PBEsol gives substitutional As on the Sb site (As(Sb)) (5-fold site) in orthorhombic thorium diantimonide (ThSb2) (space group Cmme, No. 67) (+1.5% biaxial strain in the (110) plane, 1/16 doping) an average DOS within approximately ±0.4 eV of the Fermi level of 0.441 states/eV per atom.

PBE gives a neutral missing Si atom (v(Si)) (site 1 of 4) in orthorhombic Si3C2Ge (space group Pmm2, No. 25) (24-site supercell) an average DOS within approximately ±0.4 eV of the Fermi level of 0.135 states/eV per atom.

PBEsol gives substitutional Cl on the O site (Cl(O)) (site 3 of 4) in orthorhombic Cu3Ba2YO7 (space group Pmmm, No. 47) (dopant: Cl, 7.14%) (remark: doubtful) an average DOS within approximately ±0.4 eV of the Fermi level of 0.292 states/eV per atom.

r2SCAN predicts that a neutral native Ba interstitial (Ba(i)) in rhombohedral Al4HfBa (space group R3m, No. 160) (biaxially strained by +1% in the (111) plane, cell of 24 atoms) has an average DOS within approximately ±0.4 eV of the Fermi level of 0.505 states/eV per atom.

r2SCAN predicts that a neutral missing Ti atom (v(Ti)) in hexagonal Ga3Ti2Hf3 (space group P6_3/mcm, No. 193) (32-site supercell) has an average DOS within approximately ±0.4 eV of the Fermi level of 0.816 states/eV per atom.

r2SCAN+rVV10 predicts that trigonal SnHfSe3Te (space group P3m1, No. 156) has an average DOS within approximately ±0.4 eV of the Fermi level of 0.097 states/eV per atom.

r2SCAN gives corundum divanadium trioxide (space group R-3c, No. 167) an average DOS within approximately ±0.4 eV of the Fermi level of 0.523 states/eV per atom, a spin polarization near the Fermi level of 72.20 % and a maximum atom-resolved spin moment of 1.492 μB. Experimentally, it has an ordered moment of 1.2 μB (for V).

PBEsol gives lacunar spinel GaMo4Se8 (remark: doubtful) an average DOS within approximately ±0.4 eV of the Fermi level of 0.379 states/eV per atom and a spin polarization near the Fermi level of -19.62 %.